Q: What does DFT (PBEsol) give for cubic PaHfTc2 (Fm-3m, No. 225)?
A: The isochoric thermal pressure coefficient γV at 300 K calculated with PBEsol is 3.48 MPa/K and the absolute value of the mean linear thermal expansion coefficient at 300 K (PBEsol) is 6.4 ppm/°C.